TiN(100) (clean surface), reaction MoCl5 → MoCl4* + Cl* at a full inhibitor layer of phenol (bound by phenol → C6H5O* + ½ H2; 5.6 per nm²), supercell area 1.78 nm², p_gas = 10 Pa
functional: transition-state theory on optB88-vdW//r2SCAN+rVV10
remark: not checked against measurements; from a constrained structure, not a true saddle; its electronic state is in doubt; the adsorbed precursor is ionized, so this holds only at about one per cell; the final products' energy is unknown; the top may be a constrained point on the way into the layer; with estimated vibrations
log10 of the net rate per site in s⁻¹, ignoring competing reactions (250 °C): -41.4
log10 of the net rate per site in s⁻¹, ignoring competing reactions (400 °C): -32.7
log10 of the net rate per site in s⁻¹, ignoring competing reactions (550 °C): -27.1

bare W(110), reaction [C2H5O]* + MoF6 → F* + [C2H5O]MoF5 at a full inhibitor layer of ethanol (bound by EtOH → C2H5O* + ½ H2; 6.7 per nm²), 1.48 nm² cell, gas at 10 Pa
functional: transition-state theory on optB88-vdW//r2SCAN+rVV10
remark: not checked against measurements; from a constrained structure, not a true saddle; the adsorbed precursor is ionized, so this holds only at about one per cell; the top may be a constrained point on the way into the layer; with estimated vibrations
log10 of the net rate per site in s⁻¹, ignoring competing reactions (250 °C): -3.4
log10 of the net rate per site in s⁻¹, ignoring competing reactions (400 °C): 0.0
log10 of the net rate per site in s⁻¹, ignoring competing reactions (550 °C): 1.2

bare Ru(0001), reaction C4H11O3Si* + H2 → Si(nBu)(OH)3 + H* at a full inhibitor layer of butyltrihydroxysilane (bound by Si(nBu)(OH)3 → SiC4H11O3* + ½ H2; 5.1 per nm²), 1.57 nm² cell, gas at 10 Pa
functional: transition-state theory on r2SCAN+rVV10
remark: this method missed its lab check on layers' densities and losses; other bonds change too
log10 of the net rate per site in s⁻¹, ignoring competing reactions (150 °C): -10.8
log10 of the net rate per site in s⁻¹, ignoring competing reactions (250 °C): -6.3
log10 of the net rate per site in s⁻¹, ignoring competing reactions (350 °C): -3.3
log10 of the net rate per site in s⁻¹, ignoring competing reactions (450 °C): -1.2

amorphous Ta₂O₅ with 4.7 OH per nm², functionalized by Mo(C₆H₆)₂ through O-H* + Mo(C₆H₆)₂ → O-Mo(C₆H₆)(C₆H₆·H)*, reaction Mo(C6H6)(C6H6·H)* + H2 → Mo(C6H6·H)(H2)* + C6H6 (with the co-reactant's H-H bond parted), supercell area 1.27 nm², p_gas = 10 Pa
functional: transition-state theory on optB88-vdW//r2SCAN+rVV10
remark: not checked against measurements; a lower path may exist; from a constrained structure, not a true saddle; one patch of a glass that a learned potential made; the slab has a lower form; with estimated vibrations
log10 of the net rate per site in s⁻¹, ignoring competing reactions (150 °C): -7.5
log10 of the net rate per site in s⁻¹, ignoring competing reactions (250 °C): -5.2
log10 of the net rate per site in s⁻¹, ignoring competing reactions (350 °C): -3.7
log10 of the net rate per site in s⁻¹, ignoring competing reactions (450 °C): -2.6

bare Cu(111), reaction AlHMe2 → AlMe2* + H* (AlHMe2 = hydridodimethylaluminium) at a full inhibitor layer of butanethiol (bound by BuSH → C4H9S* + ½ H2; 6.1 per nm²), less one molecule per cell,, 1.48 nm² cell, gas at 10 Pa
functional: transition-state theory on rev-vdW-DF2//r2SCAN+rVV10
remark: not checked against measurements; assumes that the H is carried off; with estimated vibrations
log10 of the net rate per site in s⁻¹, ignoring competing reactions (150 °C): 4.5
log10 of the net rate per site in s⁻¹, ignoring competing reactions (250 °C): 4.5
log10 of the net rate per site in s⁻¹, ignoring competing reactions (350 °C): 4.4

bare Mo(110), reaction MoF6 → MoF5* + F* at a full inhibitor layer of acetic acid (bound by AcOH → C2H3O* + O* + ½ H2; 3.9 per nm²), 1.54 nm² cell, gas at 10 Pa
functional: transition-state theory on r2SCAN+rVV10
remark: not checked against measurements; from a constrained structure, not a true saddle; other bonds change too; the adsorbed precursor is ionized, so this holds only at about one per cell; the product can fall back, so it assumes a further step that takes 1 s; with estimated vibrations
log10 of the net rate per site in s⁻¹, ignoring competing reactions (250 °C): 4.2
log10 of the net rate per site in s⁻¹, ignoring competing reactions (400 °C): 3.6
log10 of the net rate per site in s⁻¹, ignoring competing reactions (550 °C): 0.8

model Ru native oxide: disordered RuO₂ overlayer on Ru(0001), 3.8 OH per nm², reaction Ru(chd)(CO)3 → Ru(chd)(CO)2* + CO (Ru(chd)(CO)3 = tricarbonyl(1,3-cyclohexadiene)ruthenium), supercell area 1.57 nm², p_gas = 10 Pa
functional: transition-state theory on rev-vdW-DF2//r2SCAN+rVV10
remark: this method missed its lab check on sticking probabilities; a lower, reacted state exists; a structure isn't fully relaxed; its electronic state is in doubt; one patch of a glass that a learned potential made; other bonds change too; with estimated vibrations
log10 of the net rate per site in s⁻¹, ignoring competing reactions (150 °C): -3.8
log10 of the net rate per site in s⁻¹, ignoring competing reactions (250 °C): -3.4
log10 of the net rate per site in s⁻¹, ignoring competing reactions (350 °C): -3.2
log10 of the net rate per site in s⁻¹, ignoring competing reactions (450 °C): -3.0

bare a-HfO₂, reaction Hf(MeCp)2Me(OMe) → Hf(MeCp)2(OMe)* + Me* (Hf(MeCp)2Me(OMe) = methoxo(methyl)bis(methylcyclopentadienyl)hafnium), supercell area 1.19 nm², p_gas = 10 Pa
functional: transition-state theory on r2SCAN+rVV10
remark: this method missed its lab check on sticking probabilities; crowded by its periodic images; no saddle was found; one patch of a glass that a learned potential made; the adsorbed molecule has a nearly broken bond; the product can fall back, so it assumes a further step that takes 1 s
log10 of the net rate per site in s⁻¹, ignoring competing reactions (150 °C): 4.1
log10 of the net rate per site in s⁻¹, ignoring competing reactions (250 °C): 4.1
log10 of the net rate per site in s⁻¹, ignoring competing reactions (350 °C): 4.0
log10 of the net rate per site in s⁻¹, ignoring competing reactions (450 °C): 2.6

a-Si₃N₄ with 4.3 NH₂/nm² and 4.3 NH/nm², reaction NH2* + APTES → C9H22NO3Si* + NH3 (APTES = (3-aminopropyl)triethoxysilane), supercell area 1.16 nm², p_gas = 10 Pa
functional: transition-state theory on HSE06-D3(BJ)//r2SCAN+rVV10
remark: r2SCAN+rVV10 missed its lab check on sticking probabilities; a higher saddle may lie on the way; crowded by its periodic images; its edge-sharing tetrahedra may be unusually reactive; one patch of a glass that a learned potential made; the slab has a lower form
log10 of the net rate per site in s⁻¹, ignoring competing reactions (150 °C): -7.7
log10 of the net rate per site in s⁻¹, ignoring competing reactions (250 °C): -6.9
log10 of the net rate per site in s⁻¹, ignoring competing reactions (350 °C): -6.5
log10 of the net rate per site in s⁻¹, ignoring competing reactions (450 °C): -6.1

amorphous MoO₃ with 4.1 OH/nm² (native-oxide model for Mo) after O-H* + MoO₂Br₂ → O-MoO₂Br* + HBr, reaction MoO2Br* + H2 → (MoO2Br·H2)* (with its H-H bond parted), supercell area 1.46 nm², p_gas = 10 Pa
functional: transition-state theory on HSE06-D3(BJ)//r2SCAN+rVV10
remark: not checked against measurements; a structure isn't fully relaxed; one patch of a glass that a learned potential made; the path was followed in a higher electronic state; the precursor's own reaction is doubtful; with estimated vibrations
log10 of the net rate per site in s⁻¹, ignoring competing reactions (150 °C): -18.5
log10 of the net rate per site in s⁻¹, ignoring competing reactions (250 °C): -14.5
log10 of the net rate per site in s⁻¹, ignoring competing reactions (350 °C): -11.8
log10 of the net rate per site in s⁻¹, ignoring competing reactions (450 °C): -9.8

OH-terminated wurtzite ZnO(0001) with a bridging hydroxyl density of 5.6 nm⁻², reaction [C4H9S]* + MoO2Cl2 → Cl* + [C4H9S]MoO2Cl at a full inhibitor layer of butanethiol (bound by BuSH + OH* → C4H9S* + H2O; 5.5 per nm²), less one molecule per cell,, supercell area 1.44 nm², p_gas = 10 Pa
functional: transition-state theory on r2SCAN+rVV10
remark: not checked against measurements; from a constrained structure, not a true saddle; in the adsorbed product the ligand only bridges to the surface; other bonds change too; the polar slab has an unscreened field; the separated products may be too high; the top may be a constrained point on the way into the layer; with estimated vibrations
log10 of the net rate per site in s⁻¹, ignoring competing reactions (250 °C): -5.2
log10 of the net rate per site in s⁻¹, ignoring competing reactions (400 °C): -4.3
log10 of the net rate per site in s⁻¹, ignoring competing reactions (550 °C): -3.8

a-SiO₂ with an OH site density of 4.1 sites/nm², reaction [C4H12NSi]* + CoCp(CO)2 → [C4H12NSi]Co(C5H5)(CO)* + CO (CoCp(CO)2 = dicarbonyl(cyclopentadienyl)cobalt) at a full inhibitor layer of bis(dimethylamino)dimethylsilane (bound by SiMe2(NMe2)2 + H* → SiC4H12N* + C2H7N; 2.1 per nm²), supercell area 1.45 nm², p_gas = 10 Pa
functional: transition-state theory on optB88-vdW//r2SCAN+rVV10
remark: not checked against measurements; one patch of a glass that a learned potential made; the slab has a lower form; with estimated vibrations
log10 of the net rate per site in s⁻¹, ignoring competing reactions (150 °C): -16.0
log10 of the net rate per site in s⁻¹, ignoring competing reactions (250 °C): -13.0
log10 of the net rate per site in s⁻¹, ignoring competing reactions (350 °C): -11.0